Calculated properties

Bi₂Se₂ICl (Pmn2₁, orthorhombic) by DFT (r2SCAN) (remark: doubtful: the cell and its end members may not have kept one structure) → mixing energy relative to BiSeI and BiSeCl in the Pnma structure 12.90 meV atom⁻¹